DFT results

- tetragonal CuF in #141: r²SCAN avg. Bader charge (Cu) 0.67 e, avg. Bader charge (F) -0.67 e
- hexagonal ordered YTe0.25Se0.75 in #194: r²SCAN+rVV10 computed band-gap energy 0.00 eV
- Nd3TaO7 in Cmcm: r²SCAN shifted to the HSE06 gap RI at 589 nm (along a) 2.10, refractive index along the b axis at 589 nm 2.09, index of refraction for c-polarized light (589 nm) 2.07
- β-ZnC2O4: r²SCAN Zn 3d orbital occupancy per atom 10, VBM-referenced center of mass of the occupied Zn 3d partial DOS -4.33 eV, C 2p orbital occupancy per atom 1.8, VBM-referenced center of mass of the occupied C 2p partial DOS -6.81 eV, O 2p orbital occupancy per atom 4.8, VBM-referenced center of mass of the occupied O 2p partial DOS -3.90 eV
- orthorhombic CaNb2O4 in #57: r²SCAN VB1–VB2 splitting 0.32 eV
- La2AuC2 in C2/c: r²SCAN volume-normalized absorption cross section of a small nanosphere in water (400–700 nm) 26 μm²/μm³, volume-normalized absorption cross section of a small nanosphere in water (700–1350 nm) 8.0 μm²/μm³
- trigonal CaY2S3 in #164: r²SCAN E_f -2.33 eV per atom
- monoclinic Ba3PbI2 in #15: r²SCAN+rVV10 Ba 5p orbital occupancy per atom 6.0, E_F-referenced center of mass of the occupied Ba 5p partial DOS -14.43 eV, Pb 6s orbital occupancy per atom 1.8, E_F-referenced center of mass of the occupied Pb 6s partial DOS -7.57 eV, Pb 6p orbital occupancy per atom 4.5, E_F-referenced center of mass of the occupied Pb 6p partial DOS -0.66 eV
- SrLa2Au in P4mm: r²SCAN Sr 4d projected DOS at the Fermi level (states/eV per Sr atom) 0.65, La 5d projected DOS at the Fermi level (states/eV per La atom) 0.96, La 4f projected DOS at the Fermi level (states/eV per La atom) 0.089, Au 5d projected DOS at the Fermi level (states/eV per Au atom) 0.062
- tetragonal Ta4BAs in #124: r²SCAN unscreened Drude plasma energy 3.71 eV, minimum unscreened plasma energy over polarizations 3.44 eV, ħω of the lowest plasmon 21.99 eV, solar absorptance of an opaque sample 42 %, VLT (10 nm film) 19 %, spectral width of the hyperbolic regime 0.00 eV
- monoclinic Pb2ReO5 in #13: r²SCAN spacing between the uppermost valence band and the next one of like spin 0.00 eV
- RbGeSbTe3 in P21/m: r²SCAN+rVV10 VBM-referenced center of mass of the occupied Sb 5s partial DOS -8.53 eV, Sb 5p orbital occupancy per atom 2.6, Te 5s orbital occupancy per atom 1.8, VBM-referenced center of mass of the occupied Te 5s partial DOS -10.88 eV, Te 5p orbital occupancy per atom 4.4, VBM-referenced center of mass of the occupied Te 5p partial DOS -2.28 eV
- tetragonal BaPdZnGe2 in #119: r²SCAN ħω_p 4.86 eV, root mean square (RMS) electron velocity on the Fermi surface 7.40 ×10⁵ m/s, electrical resistivity times electron MFP 15.9 ×10⁻¹⁶ Ω m², minimum plasma frequency 4.63 eV, maximum Drude plasma frequency 5.31 eV, resistivity–mean free path product along the best axis 15.3 ×10⁻¹⁶ Ω m²
- triclinic C2H6BiN9OS in #2: r²SCAN+rVV10 electron effective mass at 4° from [1−10] 0.70 m₀, electron effective mass at 12° from [110] 7.5 m₀, electron mass 7° off the c-axis 14 m₀
- Mo2Te3Se in P3m1: r²SCAN+rVV10 shifted to the HSE06 gap refractive index for 589 nm light polarised normal to the c axis 5.57, index of refraction for c-polarized light (589 nm) 4.11
- orthorhombic ordered Hf0.5Zr0.125Ti0.375 in #25: r²SCAN Hf 5d projected DOS at the Fermi level (states/eV per Hf atom) 0.72, Zr 4d projected DOS at the Fermi level (states/eV per Zr atom) 0.70, Ti 3d projected DOS at the Fermi level (states/eV per Ti atom) 0.99
- BaCo2(P2O7)2 in P-1: r²SCAN+U G-modulus 36.5 GPa, E-modulus 90.2 GPa, Poisson's ratio (μ) 0.24, mass per unit volume 3.59 g/cc, bulk modulus under hydrostatic loading 56.0 GPa, A^U 1.2
- K2MnZr3S8 in R3m: r²SCAN+rVV10 ⟨μ_spin(Mn)⟩ including induced moments 5 μB
- rhombohedral InCrO2 in #166: r²SCAN+U volume per atom 12.6 Å³/atom
- monoclinic Ba3Pd2Zn4 in #12: r²SCAN ρλ along the worst axis 22.2 ×10⁻¹⁶ Ω m²
- BaZnIrO5 in C2/c: r²SCAN (remark: With all its spins parallel, the crystal lies 55 meV per spin above this order in r2SCAN, which is far more than in the model. So its spins don't follow the model, and none of these values can be relied on) ⟨μ_spin(Ir)⟩ including induced moments 2.69 μB
- cubic ZrNiIrAl in #216: r²SCAN elastic constant C11 247 GPa, elastic constant C12 165 GPa, elastic constant C44 92.4 GPa
- trigonal KYMgCl6 in #163: r²SCAN+rVV10 average electron effective mass 3.40 m₀
- tetragonal HfPd9Sb2 in #123: r²SCAN ħω_p 3.06 eV, root mean square (RMS) electron velocity on the Fermi surface 3.27 ×10⁵ m/s, electrical resistivity times electron MFP 18.6 ×10⁻¹⁶ Ω m², minimum plasma frequency 1.92 eV, maximum Drude plasma frequency 3.49 eV, resistivity–mean free path product along the best axis 14.5 ×10⁻¹⁶ Ω m²